DFT results

Q: What does HSE06 give for C on O's site in monoclinic HfO2 in P21/c (on the O site with 3 Hf neighbours at a mean 2.08 Å, net spin 1 μB at charge +5 and 0 μB at charge +4) (remark: it has rearranged away from the named sites; one charge is never the lowest (negative U); the host also self-traps holes; such energies were too low in their lab check)?
A: The vertical optical transition energy for hole ionization at q = +5 is 4.31 eV.